Formula & System & Method & Hirshfeld charge of the boron atom [e] & Hirshfeld charge q of the H atom bonded only to the central B [e] & Least positive Hirshfeld charge on one tert-butyl ligand [e] & Most positive Hirshfeld charge on one tert-butyl ligand [e] & Hirshfeld spin population ρ_spin(B) & Hirshfeld spin population on the terminal H atom bonded to the central B \\
\hline
gaseous BH(tBu)2⁺ & doublet, cation of: bis(tert-butyl)borane & ωB97X-D3(BJ) & 0.19 & -0.02 & 0.16 & 0.67 & 0.18 & 0.02 \\